First-principles data

We ran r²SCAN on Ni2Sn3 [P63/mmc, hexagonal] and found that its compression modulus is 107 GPa.
When La2Lu2PSbBi2 [P2/m] is calculated with GGA-PBEsol, the compression modulus is 63 GPa.
When CsScCdF6 [P312, trigonal] is calculated with PET-MAD-S 1.6 (machine-learned potential), the compression modulus is 31 GPa.
We ran PET-OMAD-S (machine-learned potential) on CdAgCu [I4mm, tetragonal] (remark: doubtful: it relaxed to a cell whose proportions differ from the given one's by over 8%) and found that its compression modulus is 104 GPa.
We ran GGA-PBEsol on Zn2SnSiN4 [I-4] and found that its compression modulus is 176 GPa.
We ran PET-MAD-S 1.6 (machine-learned potential) on CaInAlCl6 [P312, trigonal] and found that its compression modulus is 20 GPa.
We ran PET-OMAD-S (machine-learned potential) on ZrAlC2 [P4/mmm, tetragonal] and found that its compression modulus is 195 GPa.
When RbMg4Sb3 [P4/mmm, tetragonal] is calculated with PET-OMat-S (machine-learned potential), the compression modulus is 20 GPa.
We ran PET-OMAD-S (machine-learned potential) on BAl3AsSb3 [R3m, rhombohedral] and found that its compression modulus is 62 GPa.
We ran PET-OMat-S (machine-learned potential) on Ca2Co2AgAuGe4 [C222, orthorhombic] (remark: not the ground state) and found that its compression modulus is 75 GPa.
When rock-salt BaSe [Fm-3m] is calculated with r²SCAN, the compression modulus is 39 GPa. In the lab, it shows a bulk modulus of 43 GPa (high-pressure x-ray diffraction).
When CaLaRu2Sn2 [P4mm] is calculated with HSE12s, the compression modulus is 71 GPa.
We ran PET-MAD-S 1.6 (machine-learned potential) on Ca4Zn3CdSi4 [Imm2, orthorhombic] and found that its compression modulus is 56 GPa.
When Ba2AgSb [R3m, rhombohedral] is calculated with GGA-PBEsol, the compression modulus is 20 GPa.
We ran GGA-PBEsol on Pb2CdSnSe4 [R-3m, rhombohedral] and found that its compression modulus is 58 GPa.
When AlLa2Y [P4mm, tetragonal] is calculated with GGA-PBEsol, the compression modulus is 37 GPa.